Computed values

compound & symmetry & system & observed & theory & remark & net moment [μB/atom] \\
\hline
Li-Nd-Bi compound Li$_3$NdBi$_2$ & P$\bar{3}$m1 & - & - & DFT-PBEsol & - & 0.54 \\
MnCo2Al & Fm-3m & - & saturation moment per atom 1.01 μB (bulk) & BEEF-vdW & - & 1.01 \\
Sc-Ru-Co compound Sc$_4$Ru$_3$Co & I4/mmm & (100) face, 6.7 Å film & - & hybrid DFT (HSE06) & - & 0.19 \\
As1 C1 Cr3 & Cmcm & (110) face, 11.2 Å film & - & DFT (r2SCAN) & not the ground state; doubtful & 1.05 \\
Ni-Cu compound Ni$_7$Cu$_3$ & C2/m & - & Cu0.3Ni0.7 (alloy): saturation moment per atom 0.17 μB (150 K, 23.4 nm thick film, at 4.5 kOe, polarized neutron reflectometry) & DFT-PBEsol & - & 0.31 \\
Cr-Pd-Cu compound CrPd$_3$Cu$_3$ & P6$_3$/m & - & - & hybrid DFT (HSE06) & not the ground state & 0.62 \\
gamma-lithium iron(III) oxide & - & (001) face, 4.1 Å film & - & DFT (r2SCAN) & - & 1.18 \\
Al-Ir-Co compound AlIrCo$_4$ & F$\bar{4}$3m & - & - & TM & - & 1.17 \\
Co-Ni compound Co$_2$Ni & I4/mmm & (110) face, 3.4 Å film & - & DFT-PBEsol & - & 1.45 \\
terbium nickel antimonide (TbNiSb$_2$) & P4/nmm & - & - & hybrid DFT (HSE06) & - & 1.51 \\
Ag2 Cr2 S6 Sb1 & C2/m & (010) face, 5.4 Å film & - & hybrid DFT (HSE06) & - & 0.45 \\
Fe-Pt compound FePt$_2$ & I4/mmm & - & - & WC & - & 1.17 \\
Mn-Ni-Zn compound MnNi$_5$Zn$_6$ & Immm & (001) face, 5.6 Å film & - & DFT-PBEsol & - & 0.30 \\
CaMg6Gd & P-6m2 & - & - & PBEsol+D3(BJ)+U & - & 1.01 \\
Ru-Co-Cu-Ni compound Ru$_3$Co$_3$CuNi & Pmm2 & - & - & DFT-PBEsol & - & 0.61 \\
Mg-Sc-Mn compound MgSc$_2$Mn & P4/mmm & (110) face, 4.5 Å film & - & DFT-PBEsol & - & 0.51 \\